Computed values

- stannite-type Cu2HgSiTe4, Se on the Te site, 1 in 16: r2SCAN ΔE_sub -0.29 eV
- Ag1 Ga1 V2 (space group P2_1/m, no. 11): r2SCAN B0 140 GPa
- Fe1 Mg2 Pd9 (space group P4/mmm, no. 123), neutral Fe-on-Pd antisite defect (site 1 of 4), 48-atom cell: BEEF-vdW DOS near EF (about ±0.4 eV) 0.833 states/eV per atom, spin polarization near EF -19.58 %, net spin magnetization integrated over the cell 19.4 μ_B, largest local spin magnetic moment μ_spin 3.139 μ_B
- Al1 Mn8 Ti3 (space group P3m1, no. 156), vanadium on the Ti site (next to 3 Al, 12 Mn and 1 Ti), 1 in 9: r2SCAN ΔE_sub 0.56 eV
- Se10 Sn4 Ta1 (space group P-3m1, no. 164), Bi on the Sn site (site 2 of 2), 1 in 12: optPBE-vdW DOS near EF (about ±0.4 eV) 0.264 states/eV per atom
- Ag2 Al8 Cu3(1 1 0) slab (space group Cmmm, no. 65), 20.5 Å film: AM05 workfunction 4.15 eV
- Ga1 Mg1 Pd1 Rh1 (space group F-43m, no. 216), neutral Ga-on-Pd antisite defect, 32-atom cell: optB88-vdW DOS near EF (about ±0.4 eV) 0.428 states/eV per atom
- Ag1 Al1 Se4 Zn2(1 0 0) slab (space group I-42m, no. 121), 11.5 Å film: HSE06 surface energy γ 0.58 J/m²
- Au2CuSn4 (space group C2/m), (001) surface, 11.7 Å film: r2SCAN workfunction 4.38 eV
- TiCrAlC (space group P-6m2), (11-20) surface, 7.3 Å film: MACE-MPA-0 (machine-learned potential) surface energy γ 2.30 J/m²
- C3 Si2 W1 (space group P3m1, no. 156), neutral vacant C site (next to 4 Si), 24-atom cell: PBEsol DOS near EF (about ±0.4 eV) 0.333 states/eV per atom
- Sr3AsP (space group P3m1): PBEsol cell volume per atom 30.7 Å³ per atom
- Al1 Ir2 Mg3 Y3 (space group P31m, no. 157), Ag on the Ir site, 1 in 6: HSE06 (remark: doubtful: it includes the strain energy of another functional's geometry) ΔE_sub 0.89 eV
- W4STe7 (space group Pm), neutral W interstitial, 24-atom cell, from the pure elements: MACE-MPA-0 (machine-learned potential) (remark: doubtful: it includes the strain energy of another functional's geometry) formation enthalpy 3.73 eV
- Al1 Ge9 Si2 (space group P-1, no. 2), far pair: HSE06 calculated maximum bandgap in the neighbourhood of the Fermi energy 0.457 eV, calculated gap between the highest occupied and lowest unoccupied levels 0.000 eV
- L12 CrPt3 (space group Pm-3m), Ga substituting for Cr, 1 in 8: HSE06 (remark: doubtful: the cells may be in different spin or electronic states, so their differences needn't come from the stated change) DOS near EF (about ±0.4 eV) 0.741 states/eV per atom, spin polarization near EF 35.44 %, net spin magnetization integrated over the cell 20.08 μ_B
- YbIn3 (space group Pm-3m), (111) surface, 7.9 Å film: MVS DOS near EF (about ±0.2 eV) 0.521 states/eV per atom
- Pt2Pd5 (space group C2/m), (001) surface, 6.1 Å film: BEEF-vdW (remark: doubtful: it includes the strain energy of another functional's geometry) surface energy γ 1.55 J/m²
- CuMnTe2 (space group P-4m2): r2SCAN unit cell dimension a 4.279 Å, cell parameter along the c axis 6.059 Å
- indium gallium zinc oxide (space group R3m, no. 160): HSE06 calculated maximum bandgap in the neighbourhood of the Fermi energy 3.012 eV, calculated gap between the highest occupied and lowest unoccupied levels 3.012 eV; vs observed: InGaZnO4 (R-3m): band gap = 3.5 eV (single crystal)
- C3 Hf4 S1 (space group R-3m, no. 166), neutral H interstitial, 32-atom cell, from the pure elements: r2SCAN formation enthalpy 1.27 eV
- beta-tellurium(I) iodide (space group C2/m, no. 12), Bi on the Te site (5-fold site), 1 in 12: r2SCAN+D3(BJ) net spin magnetization integrated over the cell 1 μ_B, largest local spin magnetic moment μ_spin 0.318 μ_B
- Cu2CdGeS3Se (space group Cm), (010) surface, 7.8 Å film: HSE06 calculated minimum direct band gap 2.361 eV
- beta-bismuth orthotantalate: LDA (remark: doubtful: it includes the strain energy of another functional's geometry) heat of formation -2.59 eV atom⁻¹